DFT results

Calculations on Al on Ga's site next to a vacancy of O in InGaZnO4 in P2/m (Ga and Zn ordered in rows, charge +2, on the O site with 1 Ga at 1.94 Å and 3 In at 2.21 to 2.23 Å, atom: In with 5 O at 2.10 to 2.20 Å, 2.4 Å from the defect) with r2SCAN ΔSCF (remark: such values missed their lab check, which had only other elements) yield a core-level In 3d binding-energy shift (relative to the same site in the perfect crystal) of 0.93 eV, a core-level In 3d binding-energy shift (relative to the mean over In's sites in the perfect crystal) of 0.95 eV, an initial-state part of the In 3d shift (relative to the same site in the perfect crystal) of 0.99 eV and a final-state (screening) part of the In 3d shift (relative to the same site in the perfect crystal) of -0.06 eV.